1. β-Ga$_{2}$O$_{3}$ [C2/m], substitutional Mo impurity at the Ga site (MoGa), charge +1, spin 1, on the Ga site with 6 O at a mean 2.00 Å, about C1 symmetry, nucleus: Mo with 6 O at 1.94 to 2.11 Å, part of the defect and with the most spin: hybrid DFT (HSE06) (remark: transition-metal guests' couplings missed their lab check; the orbital term is left out, and may be large) isotropic ⁹⁵Mo hyperfine coupling a 83.9 MHz, axial ⁹⁵Mo hyperfine coupling b (A∥ = a + 2b) -16.6 MHz